BiSn₂Ga (R3m, #160) was studied in r2SCAN+rVV10, with independent particles, where its extinction coefficient κ of the film at a wavelength of 193 nm equals 2.03 and its n_film(193 nm) equals 0.67.
Sn₂ZnSb₃ (P4̄m2, #115) was studied in r2SCAN+rVV10, with independent particles, where its extinction coefficient κ of the film at a wavelength of 193 nm equals 2.09 and its n_film(193 nm) equals 0.46.
Within r2SCAN, with independent particles, GaZn₂Mn (P4/mmm, #123) is found to have an extinction coefficient κ of the film at a wavelength of 193 nm of 2.59 and a n_film(193 nm) of 0.88.
Bi₂SnMg (I4̄2d, #122) was studied in r2SCAN+rVV10, with independent particles, where its extinction coefficient κ of the film at a wavelength of 193 nm equals 1.98, its n_film(193 nm) equals 0.84 and its thickness needed to block 193 nm light to OD 3 equals 58 nm.
Within r2SCAN+rVV10, with independent particles, NiSc₂As (Amm2, #38) is found to have an extinction coefficient κ of the film at a wavelength of 193 nm of 1.89 and a n_film(193 nm) of 1.68.
InBi (Fm-3m) was studied in r2SCAN+rVV10, with independent particles, where its extinction coefficient κ of the film at a wavelength of 193 nm equals 2.07 and its n_film(193 nm) equals 0.85.
Within r2SCAN, with independent particles, Sc2CuAl2 (C2/m) is found to have an extinction coefficient κ of the film at a wavelength of 193 nm of 2.51 and a n_film(193 nm) of 1.15.
Within r2SCAN, with independent particles, V₅C₂ (C2/m, #12) is found to have an extinction coefficient κ of the film at a wavelength of 193 nm of 2.62 and a n_film(193 nm) of 1.82.
Within r2SCAN+U with the gap of HSE06, with independent particles, VSiO3 (C2/c) is found to have an extinction coefficient κ of the film at a wavelength of 193 nm of 0.13 and a n_film(193 nm) of 1.77.
Within r2SCAN, with independent particles, W₃Ti (Fm3̄m, #225) is found to have an extinction coefficient κ of the film at a wavelength of 193 nm of 3.32, a n_film(193 nm) of 1.26 and a thickness needed to block 193 nm light to OD 3 of 32 nm.
Within r2SCAN, with independent particles, Co₅Fe₄ (I4/mmm, #139) is found to have an extinction coefficient κ of the film at a wavelength of 193 nm of 1.54, a n_film(193 nm) of 1.05 and a thickness needed to block 193 nm light to OD 3 of 73 nm.
Within r2SCAN with the gap of HSE06, with independent particles, TaGa₁₁La₆O₂₈ (C2, #5) is found to have an extinction coefficient κ of the film at a wavelength of 193 nm of 0.32 and a n_film(193 nm) of 2.49.